Simulation summary

[r2SCAN molecular dynamics] initially bare α-Al2O3(0001), then modified (O replaced by 2 Cl: 5.1 per nm²), recoil ejection of AlCl from the surface, kick along the outward normal to the group fragment of 1 Al and 1 Cl as a whole with ligands that it shared with its neighbours, which has 2 Al-O, 2 Al-Cl and 1 Cl-Al bonds to the surface and whose Al lies 4.32 Å below the highest atom, 1.37 nm² cell at 0 K, one trajectory after a recoil of 9.972 eV, the departing fragment being the kicked atoms with any ligands that hung on them, less any that have broken away (remark: may be off, as the trajectory didn't conserve energy well): μ of the departing fragment within its integration spheres at 9.49 fs = 0.00 μ_B, μ of the departing fragment within its integration spheres at 21.61 fs = 0.00 μ_B, μ of the departing fragment within its integration spheres at 35.12 fs = 0.00 μ_B, μ of the departing fragment within its integration spheres at 53.47 fs = 0.00 μ_B, μ of the departing fragment within its integration spheres at 87.62 fs = 0.00 μ_B, μ of the departing fragment within its integration spheres at 124.42 fs = 0.00 μ_B